{"formula": "H-saturated Si(001)-(2×1) with in-plane strain ε_xx = ε_yy = −1.5%", "case": "neutral In atom on Si's site, lateral cell size 2.29 nm²", "xc": "rev-vdW-DF2//r²SCAN+rVV10", "remark": "r2SCAN+rVV10 missed its lab check", "segregation energy from the ninth atomic layer to the top atomic layer (negative if favourable) [eV]": -0.47, "ΔE_seg, 9th-to-2nd-layer, negative = favorable [eV]": -0.23, "segregation energy from the ninth atomic layer to the third atomic layer (between the dimer rows), negative if favorable [eV]": -0.39, "energy to move the atom from the ninth to the third atomic layer below a dimer row, negative if favourable [eV]": 0.08, "E_seg from layer 9 to layer 4 between dimer rows, negative if favourable [eV]": -0.25, "E(layer 4, under a dimer row) − E(layer 9), negative if favorable [eV]": 0.23}
{"formula": "clean Si(001)-2×1, strained by −1.5% in its plane", "case": "neutral As atom on Si's site, lateral cell size 2.29 nm²", "xc": "RPBE//r²SCAN+rVV10", "remark": "r2SCAN+rVV10 missed its lab check; a carrier lies partly on the slab's underside; may include the trapping of the dopant's carrier", "segregation energy from the ninth atomic layer to the top atomic layer (negative if favourable) [eV]": -1.25, "ΔE_seg, 9th-to-2nd-layer, negative = favorable [eV]": -0.29, "segregation energy from the ninth atomic layer to the third atomic layer (between the dimer rows), negative if favorable [eV]": -0.10, "energy to move the atom from the ninth to the third atomic layer below a dimer row, negative if favourable [eV]": -0.27, "E_seg from layer 9 to layer 4 between dimer rows, negative if favourable [eV]": -0.13, "E(layer 4, under a dimer row) − E(layer 9), negative if favorable [eV]": -0.33}